DFT results

anti-CdCl2-type Cs2O, F_O, under +2% of biaxial strain in the (0001) plane, 25% F
functional: DFT-PBEsol
remark: doubtful
calculated largest gap near EF: 0.520 eV
measured: undoped Cs2O (R-3m): band gap = 2.0 eV

GeN4Si2 (Pm), v_N (q = 0) (site 7 of 8), 28-atom cell
functional: DFT-PBEsol
calculated largest gap near EF: 0.971 eV
calculated energy separation between the highest filled and lowest empty states: 0.000 eV